According to SOGGA, Al5N3P2 [I4/mmm] has a volume of 11.7 A^3/atom.
According to mTASK, MgZn5S6 [C222] (-3% [001] uniaxial strain) has an effective mass of electrons of 0.26 m0.